Formula	Case	Theory	Remark	out-of-plane polar off-centering of cations relative to anions in cation plane 1 [Å]	out-of-plane polar off-centering of cations relative to anions in cation plane 2 [Å]	out-of-plane polar off-centering of cations relative to anions in cation plane 3 [Å]	out-of-plane polar off-centering of cations relative to anions in cation plane 4 [Å]	out-of-plane polar off-centering of cations relative to anions in cation plane 5 [Å]
a shorted capacitor of polar (Pca21) Hf0.5Zr0.5O2 (111) between Ir(111) electrodes	6 cation planes thick, ordered alloy, fcc Ir strained to fit the film, abrupt single-domain model, polarization counted from cubic fluorite, with 1/2 O removed and 1/2 F added for each outermost cation at its top interface, polarized toward the top interface, planes counted from the interface that the polarization points away from	r²SCAN+rVV10	not checked against measurements	0.13	0.18	0.17	0.17	0.17